Calculated properties

gas-phase dissociative ionization e⁻ + SiHMe(OEt) → SiH(OEt) + CH3⁺ + 2 e⁻ by B2GP-PLYP-D3(BJ)//ωB97X-D3(BJ) (remark: not checked against measurements) => thermodynamic threshold (T = 0 K) 12.01 eV
gaseous GaCpMe2, name: (cyclopentadienyl)dimethylgallium by ωB97X-D3(BJ) => energy of zero-point vibrations 4.243 eV
amorphous Ta2O5 network, one N2 molecule, at the bottleneck of one simulation cell, within a ring of 5 Ta and 5 O, centered 1.86 Å from the nearest atom of the unperturbed glass, shortest contact N···O 2.59 Å by r2SCAN+rVV10 (remark: a learned potential made the glass) => hop length d over the migration barrier 5.7 Å, largest net atomic displacement in the glass network on barrier crossing 0.2 Å, activation energy for that single hop out of the shallower well (coarser computational settings) 0.97 eV, migration energy Em for that individual jump from its deeper side, computed with coarser settings 1.38 eV
transition state of the gas-phase oxidative addition Ir(EtCp) + H2O → IrH(EtCp)(OH), singlet pathway by ωB97X-D3(BJ) => imaginary frequency ν‡ (absolute value) 1119 1/cm, net charge of the first reactant fragment from Hirshfeld population analysis 0.01 e
(NH2 + H)/GaN(10-10) (one Ga-NH2 bond per top Ga, one N-H bond per top N), C atom (in C3H9Si; bonded to 3 H and Si; one of 3 alike) of the adsorbed product of the step N-H* + SiMe3(NMe2) → N-SiMe3* + HNMe2, coverage 1.01 × 10¹⁴ cm⁻² by HSE06 ΔSCF on r2SCAN+rVV10 geometries (remark: its lab check passed, but had no case like this; the product may have lower forms) => C 1s BE (vs. E_vac of the adsorbate-free surface, one-point calibration to experiment) 288.33 eV
MgO [Fm-3m], B on Mg's site next to interstitial H, charge 0, atom: B with 1 H at 1.14 Å, 3 O at 1.56 Å and 3 Mg at 2.51 Å, part of the defect by r2SCAN => QTAIM atomic charge of B in the ground state 2.16 e
gas-phase silylation reaction IrCl3 + SiH4 → Ir(SiH3)Cl2 + HCl by r2SCAN-D4//ωB97X-D3(BJ) (remark: not checked against measurements; strong spin-orbit coupling is left out) => ΔHTS (T = 298 K, triplet, step 2/2, rel. to separated reactants) -63.2 kJ/mol
otherwise hydrogen-covered silicon (001)-(2×1) surface, reaction BCl3(g) → BCl2* + Cl* (dissociative adsorption; BCl2 goes to the Ge atom and Cl to the Si atom) at the two atoms of one dimer (bare Si and bare Ge), 2.36 nm² supercell by r2SCAN+rVV10 => B–Ge distance for the bond formed in the reaction, in the product 2.05 Å, Cl–Si distance for the bond formed in the reaction, in the product 2.09 Å
Br atom transfer from adsorbed Al(CH3)Br to the Al-terminated Al3Ta(110) surface, leaving Al(CH3)* by harmonic transition-state theory on optB88-vdW//rev-vdW-DF2 (remark: the same calculation in rev-vdW-DF2 missed its lab check on barriers; the saddle has no imaginary mode on a rigid slab) => 200 °C forward rate constant, log10(k/s⁻¹) 8.6, 300 °C forward rate constant, log10(k/s⁻¹) 9.4, 400 °C forward rate constant, log10(k/s⁻¹) 9.9, log10 kb (s⁻¹ per site, unit coverages) at 300 °C 12.3
amorphous HfO2 with 6.7 OH per 100 Å² of surface, reaction [C6H5S]* + HfCl4 → Cl* + [C6H5S]HfCl3 at a full inhibitor layer of benzenethiol (bound by PhSH + OH* → C6H5S* + H2O; 4.2 per nm²), 1.19 nm² surface unit cell, gas-phase pressure of 10 Pa by transition-state theory on r2SCAN+rVV10 (remark: not checked against measurements; one patch of a glass that a learned potential made; other bonds change too; with estimated vibrations) => Arrhenius activation energy Ea with the adsorbed state as initial state, T = 250 °C 0.73 eV, log10 A (s⁻¹), reaction from the adsorbed state, 250 °C 13.1, log10(k/s⁻¹) from the adsorbed state at 250 °C 6.0, log10 of the reactive sticking probability at 250 °C -7.4
4H-silicon carbide, B-on-C substitution neighboring O at an interstitial site (B_{C}–O_{i}), 4H polytype, charge 0, spin 1/2, on the hexagonal site of C, about Cs symmetry, nucleus: Si with 4 C at 1.88 to 1.89 Å, 4.66 Å from the atom with the most spin by DD-PBE0 on HSE06 geometries (remark: this charge is never the stable one) => integrated spin magnetization in the atom's Voronoi volume 0.029 electrons
amorphous oxide with a metal composition of In:Ga:Zn = 2:1:1, Ga atom (neighbours O at 1.84, 1.88, 1.93 and 1.95 Å; nearest metal In at 2.97 Å; 1.8 Å from the defect) at an O vacancy (charge +1; the missing O was bonded to 1 In, 2 Ga and 1 Zn; nearest metals Ga at 1.8 Å, Ga at 1.9 Å, In at 2.2 Å, Zn at 2.2 Å and In at 3.7 Å) by HSE06 on r2SCAN geometries (remark: a learned potential made the glass; this form is never the stable one in HSE06) => local s spin magnetization inside the PAW sphere 0.018 electrons, p component of the local spin magnetization in the PAW sphere 0.025 electrons, local d spin magnetization in the PAW sphere 0.014 electrons
gaseous InBr3(PMe3), name: tribromo(trimethylphosphine)indium by ωB97M-V//ωB97X-D3(BJ) => In 5s AO contribution to the excess-electron MO (optimized anion) 40 %, Br 4p AO contribution to the excess-electron MO (optimized anion) 38 %, In 5p AO contribution to the excess-electron MO (optimized anion) 16 %, root-mean-square orbital radius r_rms of the excess electron (relaxed anion) 2.5 Å
ZB AlN containing 25% calcium and 25% silicon (cation basis), zero external stress, random alloy modelled by one Al24Ca12Si12N48 SQS by PBEsol (remark: not checked against measurements) => energy referenced to the wurtzite polymorph 108.2 meV per formula unit
dissociative electron attachment to gas-phase GeCl(OH)3 yielding Cl⁻ and Ge(OH)3 by ωB97M-V//ωB97X-D3(BJ) (remark: not checked against measurements) => thermodynamic threshold (T = 0 K) 0.51 eV
(010)-oriented scandium monosilicide surface [Cmcm], outer planes as cut: Si/Sc/Sc/Si at depths of 0.0/0.6/2.8/3.3 Å, axes: 4.0 × 9.9 × 3.7 Å by r2SCAN+rVV10//rev-vdW-DF2 (remark: not checked against measurements) => surface formation energy 1.90 J/m^2
(101) face of α-cristobalite (SiO2) bearing 4.9 single silanols (≡Si–OH) per square nanometre, reaction O-H* + AlHMe2 → O-AlMe2* + H2 (first ligand exchange), cell area 1.63 nm² by RPBE//r2SCAN+rVV10 (remark: not checked against measurements) => pre-reaction adsorption energy (negative = energetically favorable) -0.60 eV, reaction energy from separated reactants to separated products -1.47 eV, reaction energy at the best site found, after byproduct desorption and relative to the separated reactants -1.64 eV, energy of the adsorbed products relative to the separated reactants, prior to desorption -1.47 eV, ΔE_des (gaseous product) -0.01 eV
w-Al0.75Sc0.25N:Ga with Ga at 16.7% of cation sites, (0001)-oriented film at -3% epitaxial strain, biaxial, one Al28Sc12Ga8N48 special quasirandom structure, uniform switching through the hexagonal layered (h-BN-type) phase by PBEsol (remark: the same calculation in r2SCAN+rVV10 missed its lab check; real films switch at far lower fields) => intrinsic coercive field from max. dE/dP along the path, forward switching 39.7 MV/cm, intrinsic coercive field for backward switching, from the steepest slope of the energy path 40.1 MV/cm
clean Mo(110) vs. amorphous SiO2 with 4.1 OH/nm², initial uptake of bis(cyclopentadienyl)dihydridomolybdenum after the inhibitor bis(dimethylamino)dimethylsilane (100 Pa; a layer with a one-molecule gap in each cell wherever it stays), under 10 Pa of precursor by transition-state theory on rev-vdW-DF2//r2SCAN+rVV10 (no better than guessing on published processes) (remark: this method missed its lab check on sticking probabilities; first steps on ideal surfaces, not a film's selectivity; one patch of a glass that a learned potential made; the slab has a lower form; this approach missed its lab check on selectivity; uptake on Mo(110) may be too high; uptake on SiO2 is rough) => log10 of the ratio of the uptake rate on Mo(110) to that on SiO2 at 150 °C 28.3, log10 of the ratio of the uptake rate on Mo(110) to that on SiO2 at 250 °C 23.7
the reaction CHCNC* → CHC* + CN* on Ru(10-15) by rev-vdW-DF2 (remark: this method missed its lab check) => Ea from the adsorbed reactant 0.62 eV
carbon [Fd-3m], Mn at an interstitial site (Mn_{i}), atoms exchanged with reservoirs of the pure elements by HSE06 (remark: a lower state may be missing; a hybrid suits this metal reservoir poorly; not checked against measurements) => formation energy with the Fermi level at midgap 15.40 eV, most stable charge state with the Fermi level at midgap 0.00 e, defect formation energy at the valence band maximum (q = +1) 13.58 eV, defect formation energy at the valence band maximum (q = 0) 15.40 eV, defect formation energy at the valence band maximum (q = -1) 18.80 eV, defect formation energy at the valence band maximum (q = -2) 24.07 eV
bare NiSi(010), in the setting Pnma, whose b is the shortest axis, surface Si atom (bonded to H, 4 Ni and Si; 0.1 Å above the adsorbate-free surface's top heavy atom) beside reacted GeH4 (split into GeH3 (on Ni and Si) and H (on Si)), coverage 0.89 per nm² by RPBE ΔSCF on r2SCAN+rVV10 geometries (remark: its lab check passed, but had no case like this; the thin slab distorts; the surface is metastable, as it has a lower form; other products may be lower) => EB(Si 2p3/2) (EF = 0, calibrated to one experimental line) 99.27 eV, Si 2p3/2 core-level shift with respect to the substrate line -0.41 eV
gas-phase dissociation InMeF(dmp) → InMeF + dmp, dmp: 3-dimethylaminopropyl by ωB97M-V//ωB97X-D3(BJ) (remark: not checked against measurements) => bond dissociation energy D_0 3.38 eV
the reaction Me-amd* → CH3NC(CH3)NCH2* + H* on Al/Sc-terminated Al3Sc(111), Me-amd: N,N'-dimethylacetamidinate by RPBE//rev-vdW-DF2 (remark: not checked against measurements) => reaction energy at infinite separation of the adsorbed species -0.25 eV